First-principles data

Calculations on a neutral Ga-on-W antisite in WCo2Ga in P4/mmm (32-atom cell, from the pure elements) with HSE06 (remark: doubtful: it includes the strain energy of another functional's geometry) yield a formation energy of 0.2 eV.
Calculations on a freestanding sheet of S3Se2Sn3Te in Cm (2 ML) with HSE06+D3 yield a mean nearest-neighbour distance of 2.638 Å, a vertical height h between the lowest and highest atoms of 9.658 Å and an average interlayer distance d of 6.378 Å.
With HSE03, we obtain for Ti4RhAl3 in P1 a calculated band gap of 0.0 eV.
Calculations on the (10-10) surface of Al2CGa in P6_3/mmc (7.9 Å thick film) with LDA yield a work function of 4.3 eV.
With r2SCAN+SOC, we obtain for Ba substituting for Sr in SrNi2Si2N in I4/mmm (1 in 5) a DOS near E_F (about ±0.4 eV) of 0.356 states/eV per atom.
Calculations on Si substituting for Ge in FeGaGe in Fddd (1 in 12) with PBEsol+DMFT yield a largest long-lived d-shell local moment in the paramagnetic state of 0.841 μ_B and a largest instantaneous d-shell magnetic moment of 1.843 μ_B.
With BEEF-vdW, we obtain for substitutional Ge on the B site (Ge_B) (site 5 of 5) in magnesium heptaboride in Imma (sublattice concentration 1/56) (remark: doubtful: it includes the strain energy of another functional's geometry) a substitution energy of 4.0 eV.
With SOGGA, we obtain for the (001) surface of Bi2NiO6 in P4_2/mnm (14.7 Å thick film) (remark: doubtful: it includes the strain energy of another functional's geometry) a surface energy of 1.1 J/m^2.
With r2SCAN, we obtain for a neutral O interstitial in Re2SeTe3 in P-1 (36-atom cell, from the pure elements) (remark: doubtful: it includes the strain energy of another functional's geometry) a formation energy of -0.4 eV.
With SG4, we obtain for a neutral C interstitial (C_i) in BaGe3 in I4/mmm (32 atoms/cell) a DOS near E_F (about ±0.4 eV) of 0.381 states/eV per atom.
Calculations on the (110) surface of InSn3Se4 in P4/mmm (5.9 Å film) with HSE06 (remark: doubtful: it includes the strain energy of another functional's geometry) yield a surface energy of 0.1 J/m^2.
With revTPSS, we obtain for neutral antisite Te on the Pt sublattice (Te_Pt) in Pt3SeTe5 in P31m (27 atoms/cell) a DOS near E_F (about ±0.4 eV) of 0.412 states/eV per atom.
Calculations on Ru substituting for Nb in BaNb2O6 in Pbam (1 in 8) with vdW-DF2 yield a calculated electronic gap between occupied and empty levels of 0.829 eV.
Calculations on a neutral N interstitial (N_i) in Ge2SiSr5 in I4/mcm (32-atom host supercell, chemical potentials taken from the elemental phases) with optB88-vdW (remark: doubtful: it includes the strain energy of another functional's geometry) yield a formation energy of -1.4 eV.
With HSE06, we obtain for the (010) surface of Pt2GeBi in Pbcm (3.6 Å film) a calculated band gap of 0.0 eV.
With HSE06, we obtain for B8VW3 in P6/mmm (remark: doubtful: it includes the strain energy of another functional's geometry) a formation energy from the elements of -0.2 eV/atom.
Calculations on AuPdTi3Zr in I4/mmm with r2SCAN yield a formation energy from the elements of -0.4 eV/atom.
Calculations on B8HfMo2Nb4Zr in P2/m with PBEsol yield a formation energy from the elements of -0.5 eV/atom.
Calculations on a neutral O interstitial in La2RhNi3Si4 in P-4m2 (30-atom cell) with r2SCAN yield a largest displacement magnitude among host-lattice atoms of 0.558 Å.
Calculations on a neutral Ag-on-Pt antisite in Mo6PtAg in Pm-3 (32-atom cell) with WC yield a DOS near E_F (about ±0.4 eV) of 0.897 states/eV per atom.
Calculations on the (10-10) surface of Ga3NiSi2Y3 in P-62m (17.6 Å thick film) with HSE06 (remark: doubtful: it includes the strain energy of another functional's geometry) yield a surface energy of 1.1 J/m^2.
Calculations on a (110) film of MgHfZrAg (about 9 Å thick) with HSE06 yield a calculated band gap of 0.0 eV.
Calculations on the (100) surface of NbO4Sr2 in I4/mmm (10.0 Å thick film) with r2SCAN yield a work function of 2.2 eV.
Calculations on substitutional Cu on the Ni site (Cu_Ni) (site 1 of 5) in MnMoNi14 in P4/mmm (sublattice concentration 1/28) with r2SCAN yield a unit-cell parameter a of 4.994 Å, a cell length c of 7.051 Å, a mean dopant–neighbour distance over the 12 closest atoms of 2.489 Å and a relative change in volume per atom of 0.101 %.
Calculations on substitutional Ru on the In site (Ru_In) in thortveitite-type indium germanate in C2/m (sublattice concentration 1/6) with HSE06 (remark: doubtful) yield a calculated largest gap near E_F of 1.758 eV. In the lab, undoped In2Ge2O7 (C2/m) shows a band gap of 4.43 eV.
Calculations on CoMnNi2Pt2 in P2/m with PBEsol yield a DOS near E_F (about ±0.2 eV) of 1.215 states/eV per atom, a spin polarization near the Fermi level of -1.42 % and a maximum atom-resolved spin moment of 3.205 μ_B.
With PBEsol, we obtain for substitutional As on the Se site (As_Se) in Al2MgSe4 in P-42m (sublattice concentration 1/16) a calculated electronic gap between occupied and empty levels of 0.387 eV.
Calculations on the (010) surface of HgZn2SSe2 in Cm (8.0 Å film) with r2SCAN yield a conduction band minimum below the vacuum level of 4.1 eV.
Calculations on Mg3Ni4Sr2Zn3 in Cmmm with r2SCAN yield a bulk modulus K of 68 GPa.
With r2SCAN, we obtain for a (010)-cut slab of Ba3Cl2Sn (slab thickness of about 10 Å, surface indexed in the ordered cell) a DOS near E_F (about ±0.2 eV) of 0.277 states/eV per atom.
Calculations on Cs3K3S2Se3Te in R3 with SevenNet-0 (machine-learned potential) yield a volume of 40 Å³/atom.
With GAM, we obtain for neutral antisite Ni on the Pt sublattice (Ni_Pt) in Fe2Ni3PdPt2 in P4mm (32-atom host supercell, chemical potentials taken from the elemental phases) (remark: doubtful: it includes the strain energy of another functional's geometry) a formation energy of -0.1 eV.